## amorphous InGaZnO4 with a low mass density of 5.24 g cm⁻³, In atom (neighbours O at 2.01, 2.07, 2.10 and 2.11 Å; nearest metal Zn at 3.02 Å; 4.81 Å from the defect) at an O vacancy holding one H (charge 0; as H on metal; the missing O was bonded to 2 In and 2 Zn; nearest metals Zn at 1.8 Å, Zn at 2.0 Å, Ga at 3.3 Å, In at 3.3 Å and In at 3.4 Å)
HSE06 on r²SCAN geometries results
remark: a learned potential made the glass; it may ionize in a larger cell; this form is never the stable one in HSE06
atomic s spin population ρs in the PAW sphere: 0.002 electrons
p-orbital spin population in the atom's PAW sphere: 0.000 electrons
on-site d spin population (PAW sphere): 0.000 electrons